DFT results

[r²SCAN] MgYB4 (P6/mmm), 1/1 SL: phonon-limited basal-plane resistivity at 300 K = 27.06 μΩ cm, c-axis electron-phonon resistivity at 300 K = 50.33 μΩ cm, electron-phonon coupling parameter = 0.572, mean free path of electrons at 300 K = 6.136 nm